formula, space group, case, theory, surface energy [J/m2]
(10-10)-oriented NaSrAs surface, "P-62m, #189", 6.7 Å thick film, MACE-MPA-0 (machine-learned potential), 0.66